[r2SCAN+rVV10] polar orthorhombic (Pca21) HfO2 with Si on 6.25% of the cation sites, (001) film at +1% biaxial strain, one quasi-random Hf30Si2O64 cell, uniform polarization reversal with oxygen crossing the cation planes, through Pbcm (remark: this method missed its lab check; the polar phase is strongly distorted; real films switch at far lower fields): intrinsic E_c from the steepest slope of the path (forward) = 21.0 MV/cm, intrinsic coercive field for backward switching, from the steepest slope of the energy path = 22.3 MV/cm
[LDA] wurtzite-type Al0.67Sc0.33N with gadolinium substituted on 16.7% of the cation sites, stress-free, one Al24Sc16Gd8N48 SQS, homogeneous ferroelectric reversal along the path through the layered-hexagonal nonpolar reference (remark: the same calculation in r2SCAN+rVV10 missed its lab check; real films switch at far lower fields): intrinsic E_c from the steepest slope of the path (forward) = 9.5 MV/cm, intrinsic coercive field for backward switching, from the steepest slope of the energy path = 10.1 MV/cm
[PBEsol] polar orthorhombic (Pca21) HfO2 with Ce on 6.25% of the cation sites, (111)-oriented film at -3% epitaxial strain, biaxial, one Hf30Ce2O64 special quasirandom structure, uniform switching through the Pbcm phase, oxygen ions passing through the cation planes (remark: the same calculation in r2SCAN+rVV10 missed its lab check; real films switch at far lower fields): intrinsic E_c from the steepest slope of the path (forward) = 18.3 MV/cm, intrinsic coercive field for backward switching, from the steepest slope of the energy path = 16.3 MV/cm
[PBEsol] polar orthorhombic (Pca21) Hf0.5Zr0.5O2 with Si on 3.12% of the cation sites, 0 GPa, one Zr16Hf15SiO64 quasirandom supercell, spatially uniform +P to −P switching, cross-plane oxygen motion through Pbcm (remark: the same calculation in r2SCAN+rVV10 missed its lab check; real films switch at far lower fields): intrinsic E_c from the steepest slope of the path (forward) = 22.9 MV/cm, intrinsic coercive field for backward switching, from the steepest slope of the energy path = 18.8 MV/cm
[r2SCAN+rVV10] w-AlN:Sc with Sc at 16.7% of cation sites, located in every other (0001) cation plane, stress-free Al40Sc8N48 supercell, coherent polarization reversal via the layered hexagonal structure (remark: this method missed its lab check; real films switch at far lower fields): intrinsic E_c from the steepest slope of the path (forward) = 23.0 MV/cm, intrinsic coercive field for backward switching, from the steepest slope of the energy path = 23.0 MV/cm
[r2SCAN] Zn-substituted wurtzite Al0.75Sc0.25N, 18.8% on cation sites, with 6.25% of N sites vacant to compensate, stress-free, one Al27Sc12Zn9N45 SQS, homogeneous ferroelectric reversal along the path through the layered-hexagonal nonpolar reference (remark: the same calculation in r2SCAN+rVV10 missed its lab check; real films switch at far lower fields): intrinsic E_c from the steepest slope of the path (forward) = 14.6 MV/cm, intrinsic coercive field for backward switching, from the steepest slope of the energy path = 15.9 MV/cm
[r2SCAN] wurtzite GaN alloyed with Zn and Mo at 6.25% and 2.08% of the cation sites, respectively, stress-free, one Ga44Zn3MoN48 SQS, homogeneous ferroelectric reversal along the path through the layered-hexagonal nonpolar reference (remark: the same calculation in r2SCAN+rVV10 missed its lab check; real films switch at far lower fields): intrinsic E_c from the steepest slope of the path (forward) = 34.4 MV/cm, intrinsic coercive field for backward switching, from the steepest slope of the energy path = 35.2 MV/cm
[r2SCAN+rVV10] wurtzite AlN with Ti on 4.17% of the cation sites and C on 4.17% of the anion sites, stress-free, one quasi-random Al46Ti2C2N46 cell, uniform polarization reversal through the layered hexagonal structure (remark: this method missed its lab check; real films switch at far lower fields): intrinsic E_c from the steepest slope of the path (forward) = 28.1 MV/cm, intrinsic coercive field for backward switching, from the steepest slope of the energy path = 25.9 MV/cm
[LDA] ZrO2:Be (Pca2₁, 3.12% cation-site substitution, 1.56% of O sites vacant for charge balance), fully relaxed at zero stress, one Zr31BeO63 special quasirandom structure, uniform switching path that exchanges the polar and spacer layers (remark: the same calculation in r2SCAN+rVV10 missed its lab check; real films switch at far lower fields): intrinsic E_c from the steepest slope of the path (forward) = 6.7 MV/cm, intrinsic coercive field for backward switching, from the steepest slope of the energy path = 8.0 MV/cm
[PBEsol] wurtzite-type Al0.75Sc0.25N with lanthanum substituted on 16.7% of the cation sites, biaxially strained (-1%) (0001) film, single Al28Sc12La8N48 SQS, coherent polarization reversal through the layered hexagonal phase (remark: the same calculation in r2SCAN+rVV10 missed its lab check; real films switch at far lower fields): intrinsic E_c from the steepest slope of the path (forward) = 26.7 MV/cm, intrinsic coercive field for backward switching, from the steepest slope of the energy path = 28.1 MV/cm
[r2SCAN] polar orthorhombic (Pca21) Hf0.5Zr0.5O2 with Ce on 3.12% of the cation sites, 0 GPa, one Zr16Hf15CeO64 quasirandom supercell, spatially uniform +P to −P switching, cross-plane oxygen motion through Pbcm (remark: the same calculation in r2SCAN+rVV10 missed its lab check; real films switch at far lower fields): intrinsic E_c from the steepest slope of the path (forward) = 16.0 MV/cm, intrinsic coercive field for backward switching, from the steepest slope of the energy path = 16.0 MV/cm
[r2SCAN] wurtzite GaN with Sc on 33.3% of the cation sites, (0001) film at -3% biaxial strain, one quasi-random Ga32Sc16N48 cell, uniform polarization reversal through the layered hexagonal structure (remark: the same calculation in r2SCAN+rVV10 missed its lab check; real films switch at far lower fields): intrinsic E_c from the steepest slope of the path (forward) = 39.9 MV/cm, intrinsic coercive field for backward switching, from the steepest slope of the energy path = 42.6 MV/cm
[LDA] polar orthorhombic (Pca21) ZrO2 with Y on 6.25% of the cation sites and Ta on 6.25% of the cation sites, stress-free, one quasi-random Zr28Y2Ta2O64 cell, uniform polarization reversal with oxygen crossing the cation planes, through Pbcm (remark: the same calculation in r2SCAN+rVV10 missed its lab check; real films switch at far lower fields): intrinsic E_c from the steepest slope of the path (forward) = 14.6 MV/cm, intrinsic coercive field for backward switching, from the steepest slope of the energy path = 14.9 MV/cm
[LDA] Pca2₁ Hf0.5Zr0.5O2 with Lu on 12.5% and Ta on 12.5% of the cation sites, fully relaxed at zero stress, one Hf12Zr12Lu4Ta4O64 special quasirandom structure, uniform switching path that exchanges the polar and spacer layers (remark: the same calculation in r2SCAN+rVV10 missed its lab check; another path to the same state is lower; real films switch at far lower fields): intrinsic E_c from the steepest slope of the path (forward) = 17.6 MV/cm, intrinsic coercive field for backward switching, from the steepest slope of the energy path = 18.7 MV/cm
[LDA] La,Gd-codoped polar orthorhombic (Pca2_1) ZrO2 with La on 3.12% and Gd on 3.12% of the cation sites and compensating vacancies on 1.56% of the O sites, 0 GPa, one Zr30LaGdO63 quasirandom supercell, spatially uniform +P to −P switching, cross-plane oxygen motion through Pbcm (remark: the same calculation in r2SCAN+rVV10 missed its lab check; real films switch at far lower fields): intrinsic E_c from the steepest slope of the path (forward) = 14.8 MV/cm, intrinsic coercive field for backward switching, from the steepest slope of the energy path = 15.3 MV/cm
[LDA] polar orthorhombic (Pca21) Hf0.5Zr0.5O2 with Sc on 6.25% of the cation sites and F on 3.12% of the anion sites, 0 GPa, one Hf15Zr15Sc2O62F2 quasirandom supercell, spatially uniform +P to −P switching, cross-plane oxygen motion through Pbcm (remark: the same calculation in r2SCAN+rVV10 missed its lab check; real films switch at far lower fields): intrinsic E_c from the steepest slope of the path (forward) = 15.8 MV/cm, intrinsic coercive field for backward switching, from the steepest slope of the energy path = 15.8 MV/cm
[LDA] wurtzite-type AlN with gadolinium substituted on 8.33% of the cation sites, biaxially strained (0%) (0001) film, single Al44Gd4N48 SQS, coherent polarization reversal through the layered hexagonal phase (remark: the same calculation in r2SCAN+rVV10 missed its lab check; real films switch at far lower fields): intrinsic E_c from the steepest slope of the path (forward) = 34.0 MV/cm, intrinsic coercive field for backward switching, from the steepest slope of the energy path = 33.8 MV/cm
[r2SCAN] polar orthorhombic (Pca21) HfO2 with Sr on 3.12% of the cation sites and compensating vacancies on 1.56% of the O sites, (001) film at -3% biaxial strain, one quasi-random Hf31SrO63 cell, uniform polarization reversal through the tetragonal structure (remark: the same calculation in r2SCAN+rVV10 missed its lab check; real films switch at far lower fields): intrinsic E_c from the steepest slope of the path (forward) = 21.8 MV/cm, intrinsic coercive field for backward switching, from the steepest slope of the energy path = 12.3 MV/cm
[PBEsol] wurtzite AlN with Lu on 25% of the cation sites, stress-free, one quasi-random Al36Lu12N48 cell, uniform polarization reversal through the layered hexagonal structure (remark: the same calculation in r2SCAN+rVV10 missed its lab check; real films switch at far lower fields): intrinsic E_c from the steepest slope of the path (forward) = 19.4 MV/cm, intrinsic coercive field for backward switching, from the steepest slope of the energy path = 18.1 MV/cm
[r2SCAN] polar orthorhombic (Pca21) HfO2 with Al on 3.12% of the cation sites and F on 1.56% of the anion sites, zero stress, single Hf31AlO63F SQS, homogeneous polarization switching via the tetragonal phase (remark: the same calculation in r2SCAN+rVV10 missed its lab check; the tetragonal structure is distorted; real films switch at far lower fields): intrinsic E_c from the steepest slope of the path (forward) = 19.8 MV/cm, intrinsic coercive field for backward switching, from the steepest slope of the energy path = 18.9 MV/cm
[LDA] polar orthorhombic (Pca21) Hf0.5Zr0.5O2 with Ge on 6.25% of the cation sites, ε = +1% (biaxial), (001) film, Hf15Zr15Ge2O64 SQS supercell, uniform P reversal, spacer and polar layers trading places (remark: the same calculation in r2SCAN+rVV10 missed its lab check; real films switch at far lower fields): intrinsic E_c from the steepest slope of the path (forward) = 21.7 MV/cm, intrinsic coercive field for backward switching, from the steepest slope of the energy path = 23.7 MV/cm
[LDA] wurtzite-type Al0.67Sc0.33N with gallium substituted on 8.33% of the cation sites, biaxially strained (-1%) (0001) film, single Al28Sc16Ga4N48 SQS, coherent polarization reversal through the layered hexagonal phase (remark: the same calculation in r2SCAN+rVV10 missed its lab check; real films switch at far lower fields): intrinsic E_c from the steepest slope of the path (forward) = 24.4 MV/cm, intrinsic coercive field for backward switching, from the steepest slope of the energy path = 24.5 MV/cm
[r2SCAN+rVV10] Hf0.5Zr0.5O2:Sc (Pca2₁, 12.5% cation-site substitution, 3.12% of O sites vacant for charge balance), zero stress, single Hf14Zr14Sc4O62 SQS, homogeneous polarization switching via the tetragonal phase (remark: this method missed its lab check; real films switch at far lower fields): intrinsic E_c from the steepest slope of the path (forward) = 5.5 MV/cm, intrinsic coercive field for backward switching, from the steepest slope of the energy path = 5.2 MV/cm
[r2SCAN] Sc-doped polar orthorhombic (Pca2_1) ZrO2 with Sc on 6.25% of cation sites, compensating vacancies on 1.56% and uncompensated vacancies on 1.56% of the O sites, zero stress, single Zr30Sc2O62 SQS, homogeneous polarization switching via the tetragonal phase (remark: the same calculation in r2SCAN+rVV10 missed its lab check; real films switch at far lower fields): intrinsic E_c from the steepest slope of the path (forward) = 8.5 MV/cm, intrinsic coercive field for backward switching, from the steepest slope of the energy path = 7.7 MV/cm